crystal	symmetry	case	functional	result
Au₅Pt	No. 12	-	EAM (force field)	volume 16.6 Å³ per atom
Au₂LiMn	No. 225	parallel spins	BEEF-vdW	net moment 1.08 μB per atom